Computed values

FeCo4Ga3 [Pmmm] was studied in MACE-MPA-0 (machine-learned potential) (remark: without LO-TO splitting), where its highest zone-center phonon equals 265 cm⁻¹.

Within PBEsol+SOC, hexagonal STi [No. 187] is found to have a density of states within about 0.2 eV of the Fermi level of 0.189 states/eV per atom.

Within BEEF-vdW, monoclinic Hg2MgMn2Te5 [No. 8] (magnetic ordering: ferromagnetic) is found to have a magnetic moment of 1.0 μB per atom.

monoclinic FeP4Ru [No. 10] was studied in GGA-PBEsol, where its lowest optical phonon at the zone centre (negative if imaginary) equals 200.0 cm⁻¹.

cubic AlIrTaTc [No. 215] was studied in PBEsol+DMFT, where its largest lasting moment of a d shell in the paramagnet equals 0.000 μB, its largest instantaneous moment of a d shell equals 1.592 μB and its mass enhancement of the quasiparticles equals 1.029.

Within vdW-DF3-opt1, C4Cl6 [C2/m] (at 1.5 GPa) is found to have a volume of 20 Å³ per atom.

tetragonal Ge3Ru4Ti [No. 139] was studied in HSE, where its density of states within about 0.2 eV of the Fermi level equals 0.126 states/eV per atom.

rhombohedral Cl3InK [No. 148] was studied in N12, where its elastic Debye temperature equals 138.6 K.

hexagonal CuGe2Mg4Pd [No. 187] (-1% uniaxial strain parallel to [1-100]) was studied in GGA-PBEsol, where its volume equals 18 Å³ per atom.

Within vdW-DF-cx, Zn3Al2O6 [R3m] is found to have an electron effective mass of 0.30 electron masses.

Within HSEsol, SeOI2 [Pmmn] is found to have a theoretical band gap of 1.8 eV.

stannite CdCu2Se4Sn [No. 121] (-2% uniaxial strain parallel to [100]) was studied in BEEF-vdW, where its energy relative to the unstrained cell equals 0.995 meV/atom and its uniaxial stress, positive in tension equals -0.594 GPa.